Fe₃Al₄ in I4/mmm, No. 139, Os dopant on a Fe site (9-fold site), 1 in 15 / PBEsol+DMFT / largest lasting magnetic moment of any d shell in the paramagnetic regime: 1.247 Bohr magnetons / largest instantaneous d-shell magnetic moment: 2.028 Bohr magnetons